First-principles data

r2SCAN+rVV10 gives Be3Se2S (Cmc2_1, no. 36) a bulk elastic modulus of 87 GPa.